crystal & symmetry & functional & total DOS at the Fermi energy calculated with SOC [per eV per atom] \\
\hline
Y2Zn2Sn & P4/mbm & r2SCAN meta-GGA & 0.31 \\
Ba4Bi3CuO12 (barium bismuth copper oxide) & Im-3m & r2SCAN meta-GGA & 0.11 \\
Ba5Al5Sb (barium aluminum antimonide) & P-6m2 & r2SCAN meta-GGA & 0.19 \\
Mg5Pt4Ag intermetallic & P4/mmm & r2SCAN meta-GGA & 0.23 \\
Mg8In2Bi intermetallic & C2/m & r2SCAN meta-GGA & 0.41 \\
LiPaTiSe4 (lithium protactinium titanium selenide) & Imma & r²SCAN+rVV10 & 0.40 \\
HfCo2Pd intermetallic & P4/mmm & r2SCAN meta-GGA & 0.50 \\
Ac2GaSi (actinium gallium silicide) & P2_1/m & r2SCAN meta-GGA & 0.45 \\